Calculated properties

compound, symmetry, method, remark, mixing energy relative to Ag2As2S3Te3 and Ag2As2S3Se3 in the Cm structure [meV per atom]
Ag2As2S3Te2Se, Cm, DFT-PBEsol, doubtful: the cell and its end members may not have kept one structure, 6.144
Ag2As2S3TeSe2, Cm, PBE+rVV10L, doubtful: it includes the strain energy of another functional's geometry, 4.919